the intermediate in the aqueous cleavage of the Ge-O bond of Ge(OH)3-OGe(OH)3 (a cluster model of GeO2) by acid hydrolysis with H3O⁺, no further explicit waters, etchant at 1 mol/L, associative path; at this point: adduct | ωB97M-V/SMD//B3LYP-D4 | WBI of the Ge–O bond to the leaving group: 0.40 | IAO atomic charge at the Ge centre: 1.78 e | IAO-derived partial atomic charge on the O being displaced: -0.77 e
the reaction CH3CH2I* → CH2CH2I* + H* on Ru(0001) precovered with 2.9 tmm per nm², 1.02 nm² cell, tmm: trimethylenemethane | RPBE//rev-vdW-DF2 (remark: it binds differently on the clean surface; the clean surface's value is doubtful; further bonds break past the saddle) | ΔΔE_TS (covered − clean, each vs. gas phase): 2.76 eV
SiH<sub>3</sub>N(CH<sub>3</sub>)<sub>2</sub>* → N(CH<sub>3</sub>)<sub>2</sub>* + SiH<sub>3</sub>* step on MnP-type RhSi(011) (setting b < a < c) with Si termination and 12.6 Si atoms nm⁻² of precoverage, simulation cell of 1.58 nm² in the surface plane | harmonic transition-state theory on r²SCAN+rVV10//rev-vdW-DF2 (remark: the same calculation in rev-vdW-DF2 missed its lab check on clean surfaces' barriers; the surface itself rearranges; the search may have missed a lower arrangement of the layer; DFT didn't follow the whole path) | decadic logarithm of the forward rate coefficient in s⁻¹ at 200 °C: 7.5 | decadic logarithm of the forward rate coefficient in s⁻¹ at 300 °C: 8.4 | decadic logarithm of the forward rate coefficient in s⁻¹ at 400 °C: 9.0 | log10(k<sub>rev</sub>/s⁻¹) at 300 °C, per site at unit coverages: 1.9 | log10 γ at 300 °C, γ = reaction probability per gas-surface collision: -1.6
Si, C–Na defect pair (C<sub>Si</sub>–Na<sub>i</sub>), total spin moment of 1 μB in the 0 charge state and 0 μB in the -1 charge state | HISS (remark: one charge is never the lowest (negative U); the pair isn't bound at some charges; such values missed their lab check) | lattice relaxation energy in charge state 0, starting from the relaxed structure of charge state -1: 0.22 eV | Huang-Rhys parameter for charge state 0, from the relaxed geometry of charge state -1: 16 | ħΩ (charge 0, 0/-1 configuration coordinate): 13 meV | lattice relaxation energy in charge state -1, starting from the relaxed structure of charge state 0: 0.22 eV | Huang-Rhys parameter for charge state -1, from the relaxed geometry of charge state 0: 15 | ħΩ (charge -1, 0/-1 configuration coordinate): 15 meV
ring adsorbate cyclo[CCHCHCHCHCHCHCH] on η2-CuAl(001) (Al/Cu-terminated, b < c < a) | rev-vdW-DF2 | sum of net atomic Bader charges over the adsorbate: -1.81 e | change in work function due to adsorption of one adsorbate per 1.23 nm²: 0.31 eV | highest harmonic wavenumber of the adsorbate: 3048 1/cm
amorphous HfO2 on amorphous InGaZn4O7, O atom (bonded to 2 Zn at 1.97 to 2.04 Å and 1 In at 2.05 Å; 2.8 Å from the defect's centre; 5.5 Å into the amorphous InGaZn4O7 from the interface) at an O vacancy (charge +2; 5.5 Å into the amorphous InGaZn4O7 from the interface) in a stack | HSE06 (remark: one small model of the interface; includes a wider rearrangement of the stack) | q<sub>IAO</sub>(O) in the ground state: -1.15 e
regular Si-Si bond with added H and OH near the interface of SiO2 on Si0.5Ge0.5(001) strained to Si, within Si<sub>0.5</sub>Ge<sub>0.5</sub>, 1.6 Å from interface no. 1 | HISS (remark: one site in one model; one charge is only metastable; a lower structure may be missing; its rebonding leaves an atom further out short of a bond; its depth differs with its charge; the same calculation in HSE06 missed its lab check) | thermodynamic charge transition level ε(+2/+1) referenced to the Si<sub>0.5</sub>Ge<sub>0.5</sub> valence band maximum: -0.40 eV | thermodynamic charge transition level ε(+1/0) referenced to the Si<sub>0.5</sub>Ge<sub>0.5</sub> valence band maximum: -0.47 eV
antipolar orthorhombic (Pbca) Hf0.5Zr0.5O2 with N on 1.56% of the anion sites and F on 1.56% of the anion sites, stress-free, one quasi-random Hf16Zr16O62NF cell | r2SCAN (remark: not checked against measurements) | minimum pseudocubic lattice parameter: 5.031 angstrom | intermediate-length cell edge in the pseudocubic setting: 5.089 angstrom | maximum pseudocubic lattice parameter: 5.249 angstrom
fluorinated monoclinic ZrO2(-111), with 18.0 F per nm², ligand transfer F* + AlCl(CH3)2 → Cl* + AlF(CH3)2, which hands Cl to a top Zr atom (originally bonded to 5 F and 3 O; already with 2 Cl in place of as many F), 1.33 nm² cell | RPBE//r²SCAN+rVV10 (remark: not checked against measurements; the ligand ends on another atom; the starting surface has a lower form; the surface is metastable, as it has a lower form) | energy of the separated products relative to the separated reactants: 0.26 eV | desorption energy (E<sub>des</sub>) of the gas-phase product: -0.12 eV
Cu(111) (clean surface), Cl atom (bonded to W) of intact adsorbed WCl5, adsorption density 1.14 nm⁻² | RPBE ΔSCF on r²SCAN+rVV10 geometries (remark: not checked against measurements; may be in another magnetic state; a charge-transfer final state, so the main line may lie higher) | Cl 2p3/2 binding energy shift relative to Cl bonded to H in gas-phase HCl (work function of the adsorbate-free surface added): -5.42 eV
Hf<sub>0.25</sub>Zr<sub>0.75</sub>O<sub>2</sub>:Sc (Pca2₁, 12.5% cation-site substitution, 3.12% of O sites vacant for charge balance), mechanically free, single SQS configuration Zr<sub>21</sub>Hf<sub>7</sub>Sc<sub>4</sub>O<sub>62</sub>, uniform polarization flip, spacer layers turn polar and polar layers turn into spacers | PBEsol (remark: not checked against measurements) | activation barrier for ferroelectric switching: 31.1 meV per formula unit | total energy change on polarization reversal with the dopant configuration frozen: 27.5 meV per formula unit | ferroelectric polarization P<sub>s</sub> along c, half of the total reversal 2P_s: 40.0 μC cm⁻²
zircon (ZrSiO<sub>4</sub>), vacant Zr site (Va<sub>Zr</sub>), total spin moment of 1 μB in the +1 charge state and 0 μB in the 0 charge state | HSE06 | mass-weighted displacement ΔQ between charge states +1 and 0: 2.17 amu^½ Å | maximum displacement of any atom between the q = +1 and q = 0 geometries: 0.18 angstrom
Nb(CH<sub>3</sub>)<sub>3</sub>Cl<sub>2</sub>* → Nb(CH<sub>3</sub>)<sub>2</sub>Cl<sub>2</sub>* + CH<sub>3</sub>* step on Si-terminated NbSi<sub>2</sub>(10-12) already holding 6.5 CH<sub>3</sub>* per nm², simulation cell of 1.53 nm² in the surface plane | r²SCAN+rVV10//rev-vdW-DF2 (remark: the same calculation in rev-vdW-DF2 missed its lab check on clean surfaces' barriers; the barrier may be far too high, as the path may not begin at the reactant's lowest pose; the saddle has no imaginary mode on a rigid slab; the surface itself rearranges; the layer rearranges into a higher form than its reference, and a lower one may exist; may include a further rebuilding of the surface; it binds differently on the clean surface) | ΔΔE_TS (covered − clean, each vs. gas phase): 2.56 eV
ordered Hf<sub>0.5</sub>Zr<sub>0.5</sub>O<sub>2</sub> in Pc, Sc–vacancy defect pair (Sc<sub>Hf</sub>–Va<sub>O</sub>), polar orthorhombic phase, Hf and Zr in alternate (001) planes, charge +2, spin 1/2, on the O site with 2 Hf and 1 Zr at a mean 2.11 Å, about C1 symmetry, nucleus: O with 2 Zr at 2.17 to 2.27 Å and 1 Sc at 2.24 Å, with the most spin | DD-PBE0 on HSE06 geometries | Fermi contact hyperfine coupling a<sub>iso</sub> of ¹⁷O: -43.5 MHz | ¹⁷O dipolar hyperfine coupling T (A∥ = a<sub>iso</sub> + 2T): -118 MHz | C<sub>Q</sub>(¹⁷O): -13.2 MHz | net spin within the atom's Voronoi cell: 0.782 electrons
antipolar orthorhombic (Pbca) HfO2 with Er on 6.25% of the cation sites and compensating vacancies on 1.56% of the O sites, clamped to the polar phase's (111) plane at -2% biaxial strain, in its own lowest orientation, one quasi-random Hf30Er2O63 cell | PBEsol (remark: not checked against measurements) | minimum pseudocubic lattice parameter: 4.992 angstrom | intermediate-length cell edge in the pseudocubic setting: 5.033 angstrom | maximum pseudocubic lattice parameter: 5.182 angstrom
Rh in Fm-3m, W solute atom at the (111) surface, unreconstructed stepped (332) slab, type-B close-packed step edge with a triangular microfacet, terraces 12.3 Å across, terrace-adsorbed W in the fcc hollow position, 8.0 Å of step per adatom | PBEsol | perpendicular distance d<sub>⊥</sub> above the bulk-terminated terrace: 1.65 angstrom | minimum W-Rh distance: 2.29 angstrom